First-principles data

Q: What does RPBE ΔSCF on r2SCAN+rVV10 geometries give for a surface Ir atom (bonded to 9 Ir, and to N of the adsorbate; 0.1 Å above the adsorbate-free surface's top heavy atom; one of 2 alike) beside intact adsorbed Sn(NMe2)4 on uncovered (111) face of iridium (adsorption density 0.98 nm⁻²) (remark: its lab check passed, but had no case like this; partly dissociated, with a bond stretched by over 18%; at best metastable, as a reacted form is lower)?
A: The BE(Ir 4f7/2) relative to the Fermi edge with single-line experimental calibration is 60.69 eV and the Ir 4f7/2 BE shift from the substrate signal is -0.12 eV.